Calculated properties

crystal & space group & case & method & remark & result \\
\hline
RuAl & Pm-3m & Cr migration by the vacancy mechanism, on Ru's site, paired with a vacancy of Ru & RPBE on r²SCAN geometries & the same calculation in r2SCAN missed its lab check; an upper bound & activation energy of diffusion at a fixed vacancy concentration 2.00 eV \\
Ge & - & Vac_Ge–F_i pair, at the measured lattice, charge 0, spin 1/2, about Cs symmetry, nucleus: Ge with 4 Ge at 2.43 to 2.45 Å, 2.43 Å from the atom with the most spin & hybrid DFT (HSE06) & sensitive to the k-mesh; the isotropic part lacks core polarization & principal ⁷³Ge hyperfine value (smallest in size) -6.50 MHz; principal ⁷³Ge hyperfine value (middle in size) -7.52 MHz; principal ⁷³Ge hyperfine value (largest in size) -14.6 MHz \\
amorphous InGaZnO_x (In/Ga/Zn molar ratio 1/4/1) & - & O atom (bonded to 1 In and 2 Ga; 3.06 Å from the defect) at an O vacancy holding two H (charge 0; as two H on metals; the missing O was bonded to 2 Ga and 1 Zn; nearest metals Ga at 1.8 Å, Ga at 2.4 Å, Zn at 2.6 Å, Ga at 3.0 Å and Ga at 3.6 Å) & HSE06 on r²SCAN geometries & such values missed their lab check; a learned potential made the glass; includes a lasting rearrangement of the glass & quadrupole coupling C_Q of ¹⁷O 5.13 MHz \\
free-standing (001) slab of monoclinic (P21/c) ZrO2 with 6 cation layers & - & 2×1 cell, bare, doped with 2 Sc for Zr and 1 O vacancy per 54 Å² cell, dopants in the outermost cation layer & r²SCAN+rVV10 & not checked against measurements & mean change on doping in the bond vectors of cation layer 1 (counted from the face near the dopants) 0.45 Å; mean change on doping in the bond vectors of cation layer 2 (counted from the face near the dopants) 0.18 Å; mean change on doping in the bond vectors of cation layer 3 (counted from the face near the dopants) 0.06 Å; mean change on doping in the bond vectors of cation layer 4 (counted from the face near the dopants) 0.02 Å; mean change on doping in the bond vectors of cation layer 5 (counted from the face near the dopants) 0.02 Å; mean change on doping in the bond vectors of cation layer 6 (counted from the face near the dopants) 0.01 Å \\
O vacancy close to the Si(001)/Al2O3 interface & - & 5.3 Å into the amorphous Al2O3 from interface 2, the lower (001) face of Si against Al2O3, at a site bonded to 3 Al & TASK & one site in one model; shallow levels aren't counted; includes a wider rearrangement of the stack; a lower structure may be missing & stable charge with the Fermi level at the VBM of Si 2 e; stable charge with the Fermi level at the CBM of Si 0.00 e \\
amorphous-phase InGaZnO4 & - & one Kr atom & transition-state theory on r²SCAN on r²SCAN+rVV10 geometries & not checked against measurements; a learned potential made the glass; uncertain by an order of magnitude or more; a real film may be far more permeable; in some cells a lower path may be missing, or the gas only turns or shifts at the saddle, or one of the path's saddles is unconfirmed, so the barrier may be too low & log10 of the permeability in mol/(m s Pa) (dilute gas, 25 °C, median over 5 cells) -101.2; log10 of the permeability in mol/(m s Pa) (dilute gas, 200 °C, median over 5 cells) -69.2; log10 of the permeability in mol/(m s Pa) (dilute gas, 400 °C, median over 5 cells) -52.9 \\
SiH3CH3_ad → CH3_ad + SiH3_ad on NiSi(010) (Ni/Si-term., b < a < c) & - & - & r²SCAN+rVV10//rev-vdW-DF2 & not checked against measurements; a pose with a barely broken bond is lower & reaction energy (each species adsorbed separately) -0.59 eV \\
AlN & - & Pd_Al, charge +1, spin 1, about C3v symmetry, nucleus: Al with 4 N at 1.87 to 1.93 Å, 3.19 Å from the atom with the most spin, mean of 3 alike & PBEsol on HSE06 geometries & - & quadrupole coupling eQVzz/h of ²⁷Al 3.95 MHz; net spin on the atom (in its Voronoi cell) 0.004 electrons \\
AuAl2 & Fm-3m, cubic & fluorite-type structure, in shear on (111) along [11-2], other stresses relaxed & RPBE & past the first instability in r2SCAN & true shear stress (at 21% shear strain) 7.12 GPa; true shear stress (at 24.5% shear strain) 7.29 GPa; true shear stress (at 28% shear strain) 7.19 GPa; true shear stress (at 31.5% shear strain) 6.33 GPa \\
OH-terminated bixbyite Y2O3(111) with a bridging OH density of 3.1 nm⁻² & - & reacted acetylacetone (enol) (split into C5H7O2 (on Y) and H (on O)), coverage 0.52 per nm² & r²SCAN on r²SCAN+rVV10 geometries & other products may be lower & shift of the vacuum level by the adsorbate (relative to the adsorbate-free surface) -0.10 eV \\
m-HfO2 & - & Sr_Hf–Vac_O pair, in its lowest form at each charge & DFT (r2SCAN) & the supercell may bias an open shell's anisotropy; not checked against measurements & slope of the formation energy with tensile biaxial strain in the (001) plane (charge -1, Fermi level at the valence band top) -188 meV/%; slope of the formation energy with tensile strain under uniaxial stress along [100] (charge -1, Fermi level at the valence band top) -76 meV/% \\
O interstitial near the HfO2/GaN(0001) interface & - & 0.3 Å into the GaN from interface 1, the Ga face, (0001), of GaN against HfO2, bonded to 1 Ga + 1 N at charge 0, bonded to 1 Ga + 2 Hf at charge -2 & DFT (r2SCAN) & one site in one model; the defect moves or rebonds away from this site; its depth differs with its charge; the same calculation in HSE06 missed its lab check & effective correlation energy U (charge -1) -0.87 eV \\
bare β-Ga2O3(010) & - & F atom (in F4Mo; bonded to Mo; F-Mo 1.82 Å) of reacted MoF6 (split into F4Mo (on Ga and O) and 2 × F (on Ga)), coverage 0.73 per nm² & r²SCAN+rVV10 & the surface is metastable, as it has a lower form; other products may be lower & height above the adsorbate-free surface's top heavy atom 2.0 Å \\
MgZnO2 (Pmc21) with Ta replacing 6.25% of the Zn atoms, i.e. 1.3×10²¹ Ta atoms per cm³ & - & ordered alloy, periodic array of neutral dopants, at the undoped r2SCAN lattice, site symmetry m, no spin-orbit coupling & LAK on r²SCAN geometries & not checked against measurements; another form is close in energy, and other methods may prefer it; its carriers are neither clearly free nor bound; the conduction band edge is ill-defined & shift on doping of the lowest level into which the conduction band edge splits -0.677 eV; spectral weight of the lowest level into which the conduction band edge splits 53 %; shift on doping of the second-lowest level into which the conduction band edge splits 0.725 eV; spectral weight of the second-lowest level into which the conduction band edge splits 41 % \\
a-GaZnO (Ga:Zn = 5:1) & - & O atom (of a hydroxyl; neighbours Ga at 1.84 Å (which has 4 O), Zn at 2.08 Å (4 O); H at 0.981 Å; 0.98 Å from the defect) at interstitial H (charge +1; as a hydroxyl; nearest metals Ga at 2.4 Å, Zn at 2.5 Å, Ga at 3.0 Å, Ga at 3.1 Å and Ga at 3.2 Å), 1 eV broadening, energy scale calibrated to ZnO's measured peak & r²SCAN with a full core hole & not checked against measurements; a learned potential made the glass & peak cross-section of the O K-edge absorption (1st of 2 peaks) 1.56 Mb; peak cross-section of the O K-edge absorption (2nd of 2 peaks) 0.57 Mb \\
the reaction Ru(hfac)2(CO)2(g) + 5/3 O3(g) → Ru(s) + 2 CF3CHO(g) + 3 CF2O(g) + CO2(g) + 4 CO(g) & - & hfac: hexafluoroacetylacetonate & rev-vdW-DF2 & this method missed its lab check, putting depositions too far uphill & electronic reaction energy -6.53 eV; reaction free energy with each gas at 1 bar (200 °C) -13.02 eV; reaction free energy with each gas at 1 bar (300 °C) -14.27 eV; reaction free energy with each gas at 1 bar (400 °C) -15.50 eV \\
In2O3 with an amorphous structure & - & O atom (bonded to 3 In; 3.17 Å from the defect) at an O vacancy holding two H (charge 0; as two H on metals; the missing O was bonded to 4 In; nearest metals In at 2.1 Å, In at 2.2 Å, In at 2.4 Å, In at 2.9 Å and In at 3.9 Å) & LAK on r²SCAN geometries & such values missed their lab check; a learned potential made the glass & quadrupole coupling C_Q of ¹⁷O 5.15 MHz \\
monoclinic HfO2, space group P21/c, with Sr on 3.12% and Ta on 6.25% of cation sites & - & stress-free, one quasi-random Hf29Ta2SrO64 cell & DFT (PBEsol) & not checked against measurements & shortest edge of the pseudocubic cell 5.105 Å; middle edge of the pseudocubic cell 5.186 Å; longest edge of the pseudocubic cell 5.273 Å \\
Co & P6_3/mmc, hexagonal & free-standing (0001) slab, 1.19 nm thick,, 6 atomic layers, with 9.6 F atoms/nm² adsorbed in an ordered layer on the top face, 300 K, current along [11-20] & DFT (PBEsol) & not checked against measurements & ballistic conductance per width (Fermi level shifted by -0.2 eV) 13.2 G₀/nm; ballistic conductance per width (Fermi level shifted by -0.1 eV) 13.6 G₀/nm; ballistic conductance per width (Fermi level shifted by +0.1 eV) 14.6 G₀/nm; ballistic conductance per width (Fermi level shifted by +0.2 eV) 15.3 G₀/nm \\
amorphous-phase Hf2Si2O5N2 & - & reaction Hf-O + NH3 → Hf-NH2 + H-O of one molecule with one Hf-O bond, at one 2.33 Å bond picked as typical, with the attacked Hf bonded to 5 O and 2 N, and the leaving O to 1 Si and 2 Hf at angles of 87° and 108° to the bond, in the product & r²SCAN+rVV10 & a learned potential made the glass; other bonds change too; the attacked bond doesn't fully break & distance from the attacked Hf to the leaving O 2.79 Å; distance from the attacked Hf to the molecule's N 2.31 Å; distance from the molecule's N to the transferred H 2.58 Å; distance from the leaving O to the transferred H 0.97 Å \\
monoclinic ZrO2 & P2_1/c, monoclinic & Cl_O–Vac_O pair, charge +2, spin 1/2, on the O site with 3 Zr at a mean 2.09 Å and the O site with 3 Zr at a mean 2.09 Å, about C1 symmetry, nucleus: Zr with 6 O at 2.05 to 2.27 Å, with the most spin & PBEsol on HSE06 geometries & not checked against measurements & quadrupole coupling eQVzz/h of ⁹¹Zr -41.6 MHz \\
a shorted capacitor of polar (Pca21) ZrO2 (111) between Ru(0001) electrodes & - & 6 cation planes thick, hcp Ru strained to fit the film, abrupt single-domain model, polarization counted from cubic fluorite, with 1/2 O removed for each outermost cation at its top interface, at the top electrode & r²SCAN+rVV10 & this method missed its lab check; includes any change in the interface's bonding & change in the electron barrier on polarization switching (pointing away from the electrode minus toward it) 0.01 eV; effective screening length 0.001 Å \\
ordered Hf0.5Zr0.5O2 & Pc, monoclinic & Ta_Hf–Vac_O pair, polar orthorhombic phase, Hf and Zr in alternate (001) planes, charge 0, spin 1/2, on the O site with 2 Hf and 2 Zr at a mean 2.19 Å, about C1 symmetry, nucleus: O with 2 Hf at 2.03 to 2.13 Å and 1 Zr at 2.16 Å, 3.5 Å from the atom with the most spin & hybrid DFT (HSE06) & - & isotropic ¹⁷O hyperfine coupling a -4.21 MHz; axial ¹⁷O hyperfine coupling b (A∥ = a + 2b) -1.53 MHz; quadrupole coupling eQVzz/h of ¹⁷O 1.40 MHz; field-gradient asymmetry η 0.54; net spin on the atom (in its Voronoi cell) 0.016 electrons; net s spin on the atom (in its PAW sphere) 0.001 electrons \\
amorphous In-Ga-Zn oxide (In:Ga:Zn = 1:2:1) & - & O atom (bonded to 2 In and 2 Ga at 1.91 to 2.38 Å), defect-free, quenched sample 5 & DFT (r2SCAN) & such values missed their lab check; a learned potential made the glass & quadrupole coupling C_Q of ¹⁷O 3.94 MHz; field-gradient asymmetry η 0.81 \\
CuAl2 & I4/mcm & free-standing 0.75 nm thick (101) film, 12 atomic layers, both faces Al-terminated and cut 0.34 Å above the next Cu layer, with 4.3 O atoms/nm² adsorbed in an ordered layer on the top face, 300 K, current along [010] & RPBE on rescaled r²SCAN geometries & not checked against measurements & ballistic conductance per width (Fermi level shifted by -0.2 eV) 4.88 G₀/nm; ballistic conductance per width (Fermi level shifted by -0.1 eV) 4.53 G₀/nm; ballistic conductance per width (Fermi level shifted by +0.1 eV) 4.57 G₀/nm; ballistic conductance per width (Fermi level shifted by +0.2 eV) 5.23 G₀/nm \\
amorphous In-Ga-Zn oxide (In:Ga:Zn = 4:1:1) & - & O atom (bonded to 3 In; 3.45 Å from the defect) at interstitial H (charge -1; as H on metal; nearest metals Zn at 1.6 Å, In at 1.9 Å, Ga at 2.8 Å, In at 2.9 Å and Ga at 3.0 Å) & HSE06 on r²SCAN geometries & such values missed their lab check; a learned potential made the glass; usually not the lowest form at this charge; includes a lasting rearrangement of the glass & quadrupole coupling C_Q of ¹⁷O 6.19 MHz \\
gaseous Pt(CO)2(NH3) & - & name: amminedicarbonylplatinum & binary-encounter-Bethe (BEB) theory on G0W0 levels//ωB97X-D3(BJ) & not checked against measurements & total electron-impact ionization cross section at 10 eV 0.788 Å²; total electron-impact ionization cross section at 12 eV 2.04 Å²; total electron-impact ionization cross section at 15 eV 3.74 Å²; total electron-impact ionization cross section at 20 eV 7.10 Å²; total electron-impact ionization cross section at 30 eV 12.1 Å²; total electron-impact ionization cross section at 50 eV 16.3 Å² \\
monoclinic As2Se3 & P21/c & interstitial Ar, in the growth that favours it most, with chemical potentials relative to the elements of 0 eV for Ar & r²SCAN+rVV10 with HSE06 band edges & a lower state may be missing; not converged with the cell's size; not checked against measurements & formation energy with Fermi level at valence band top (charge +1) 1.60 eV; formation energy with Fermi level at valence band top (charge 0) 1.78 eV; formation energy with Fermi level at valence band top (charge -1) 3.62 eV; formation energy with Fermi level at valence band top (charge -2) 4.97 eV; formation energy with Fermi level in mid gap 1.78 eV \\
one V atom on free-standing monolayer 1H-MoSe2 with a vacancy of one Mo and all its six Se neighbours & - & at the transition state for passing through & r²SCAN+rVV10 & the top is a crossing of two electronic states & distance from the sheet's mid-plane 0.58 Å; Bader charge of V 1.17 e; shortest V-Se distance 2.45 Å; shortest V-Mo distance 3.20 Å; deformation energy of the sheet 1.27 eV \\
zinc-blende BP & F-43m & K on B's site & hybrid DFT (HSE06) & not converged with the cell's size & zero phonon line (hole capture at charge -1) 1.13 eV \\
the reaction N2H4* → NH2NH* + H* on Rh(111) precovered with 1.9 (Cp) per nm² & - & 1.57 nm² cell & harmonic transition-state theory on rev-vdW-DF2 & this method missed its lab check on clean surfaces' barriers & log10 of the forward rate constant in s⁻¹ (200 °C) 5.5; log10 of the forward rate constant in s⁻¹ (300 °C) 6.6; log10 of the forward rate constant in s⁻¹ (400 °C) 7.4; log10 of the backward rate constant in s⁻¹ (300 °C, per site at unit coverages) 3.2 \\
Si–Si bond oxidation by H2SO5 in water at a Si(OH)2-Si edge site of the H-capped Si10 cage cluster modeling Si(100) & - & 3 further explicit waters, etchant at 1 mol/L, its parts already together, multistep oxidation & r²SCAN-D4/SMD//B3LYP-D4 & this method missed its lab check & Gibbs energy of the reactant complex relative to the separated reactants (25 °C) 11.8 kJ/mol; Gibbs energy of the first transition state relative to the separated reactants (Si-O forms and H transfer, 25 °C) 62.8 kJ/mol; Gibbs energy of the intermediate relative to the separated reactants (adduct, 25 °C) 43.8 kJ/mol; Gibbs energy of the second transition state relative to the separated reactants (Si-O forms, Si-Si breaks, O-O breaks and 2 H transfers, 25 °C) 46.4 kJ/mol; Gibbs energy of the product complex relative to the separated reactants (25 °C) -494.6 kJ/mol \\